{"formula": "Cl atom loss from gaseous MoHCl to form MoH", "xc": "B2GP-PLYP-D3(BJ)//ωB97X-D3(BJ)", "remark": "not checked against measurements", "bond strength (BDE, 0 K) [eV]": 3.92}
{"formula": "the gas-phase dissociation MoMeF5 → MoMeF4 + F", "xc": "B2GP-PLYP-D3(BJ)//ωB97X-D3(BJ)", "remark": "not checked against measurements", "bond strength (BDE, 0 K) [eV]": 3.22}
{"formula": "reaction CoO(OH)(g) → CoO(g) + OH(g)", "xc": "ωB97M-V//ωB97X-D3(BJ)", "remark": "not checked against measurements", "bond strength (BDE, 0 K) [eV]": 3.81}
{"formula": "Cl atom loss from gaseous WOCl4(AsH3) to form WOCl3(AsH3)", "xc": "r2SCAN-D4//ωB97X-D3(BJ)", "remark": "not checked against measurements", "bond strength (BDE, 0 K) [eV]": 2.80}
{"formula": "gas-phase dissociation SnCl4(NCMe) → SnCl4 + MeCN", "case": "NCMe: acetonitrile", "xc": "ωB97M-V//ωB97X-D3(BJ)", "remark": "not checked against measurements", "bond strength (BDE, 0 K) [eV]": 0.30}
{"formula": "the gas-phase dissociation Mo(iPrCp)2H2 → Mo(iPrCp)2H + H", "xc": "r2SCAN-D4//ωB97X-D3(BJ)", "remark": "not checked against measurements", "bond strength (BDE, 0 K) [eV]": 2.78}
{"formula": "gas-phase dissociation SnMe3(SiMe3) → SnMe3 + SiMe3", "xc": "B2GP-PLYP-D3(BJ)//ωB97X-D3(BJ)", "remark": "not checked against measurements", "bond strength (BDE, 0 K) [eV]": 2.98}
{"formula": "gas-phase dissociation ZnCl2(OMe2) → ZnCl(OMe2) + Cl", "xc": "PBE0-D3(BJ)//ωB97X-D3(BJ)", "remark": "not checked against measurements", "bond strength (BDE, 0 K) [eV]": 4.57}
{"formula": "the gas-phase dissociation AlCl3(py) → AlCl3 + pyridine", "case": "py: pyridine", "xc": "r2SCAN-D4//ωB97X-D3(BJ)", "remark": "not checked against measurements", "bond strength (BDE, 0 K) [eV]": 1.77}
{"formula": "F atom loss from gaseous FeF3 to form FeF2", "xc": "CCSD(T)//ωB97X-D3(BJ)", "remark": "not checked against measurements", "bond strength (BDE, 0 K) [eV]": 3.74}
{"formula": "gas-phase dissociation GaMe2(OPh) → GaMe2 + OPh", "xc": "r2SCAN-D4//ωB97X-D3(BJ)", "remark": "not checked against measurements", "bond strength (BDE, 0 K) [eV]": 3.30}
{"formula": "O atom loss from gaseous POBr to form PBr", "xc": "PBE0-D3(BJ)//ωB97X-D3(BJ)", "remark": "not checked against measurements", "bond strength (BDE, 0 K) [eV]": 6.20}
{"formula": "gas-phase dissociation HNsBu2 → CH3CH2CHNHCH(CH3)CH2CH3 + CH3", "case": "parent molecule: di-sec-butylamine", "xc": "B2GP-PLYP-D3(BJ)//ωB97X-D3(BJ)", "remark": "not checked against measurements", "bond strength (BDE, 0 K) [eV]": 3.30}
{"formula": "gas-phase dissociation Mo(NtBu)Br → MoBr + NtBu", "xc": "B2GP-PLYP-D3(BJ)//ωB97X-D3(BJ)", "remark": "not checked against measurements", "bond strength (BDE, 0 K) [eV]": 4.89}
{"formula": "the gas-phase dissociation CuCp(CO) → CuCp + CO", "xc": "r2SCAN-D4//ωB97X-D3(BJ)", "remark": "not checked against measurements", "bond strength (BDE, 0 K) [eV]": 2.62}
{"formula": "gas-phase dissociation ReO3Me → ReO2Me + O", "xc": "r2SCAN-D4//ωB97X-D3(BJ)", "remark": "not checked against measurements", "bond strength (BDE, 0 K) [eV]": 6.93}
{"formula": "the gas-phase dissociation AsO2F → AsO2 + F", "xc": "r2SCAN-D4//ωB97X-D3(BJ)", "remark": "not checked against measurements", "bond strength (BDE, 0 K) [eV]": 3.74}
{"formula": "H atom loss from gaseous YH3 to form YH2", "xc": "ωB97M-V//ωB97X-D3(BJ)", "remark": "not checked against measurements", "bond strength (BDE, 0 K) [eV]": 3.12}
{"formula": "gas-phase dissociation CoCp(C2H4) → Co(C2H4) + Cp", "xc": "B2GP-PLYP-D3(BJ)//ωB97X-D3(BJ)", "remark": "not checked against measurements; spin-contaminated; a ground state's spin is unsure", "bond strength (BDE, 0 K) [eV]": 4.21}
{"formula": "gas-phase dissociation Ir(acac)(C4H6) → Ir(C4H6) + acac", "case": "acac: acetylacetonato, ligand: butadiene", "xc": "r2SCAN-D4//ωB97X-D3(BJ)", "remark": "not checked against measurements", "bond strength (BDE, 0 K) [eV]": 5.16}
{"formula": "the gas-phase dissociation TaH2Cl2 → TaHCl2 + H", "xc": "B2GP-PLYP-D3(BJ)//ωB97X-D3(BJ)", "remark": "not checked against measurements", "bond strength (BDE, 0 K) [eV]": 2.94}
{"formula": "gas-phase dissociation GaMe3(OMe2) → GaMe2(OMe2) + CH3", "xc": "PBE0-D3(BJ)//ωB97X-D3(BJ)", "remark": "not checked against measurements", "bond strength (BDE, 0 K) [eV]": 3.22}
{"formula": "O atom loss from gaseous VO2Br to form VOBr", "xc": "PBE0-D3(BJ)//ωB97X-D3(BJ)", "remark": "not checked against measurements", "bond strength (BDE, 0 K) [eV]": 5.02}
{"formula": "gas-phase dissociation TiMe → Ti + CH3", "xc": "ωB97M-V//ωB97X-D3(BJ)", "remark": "not checked against measurements; a ground state's spin is unsure", "bond strength (BDE, 0 K) [eV]": 2.11}